Calculated properties

Task: estimate the PBEsol result for LiLaCdSb2 (space group Pmmm).
Answer: density of states within about 0.4 eV of the Fermi level 0.393 states/eV per atom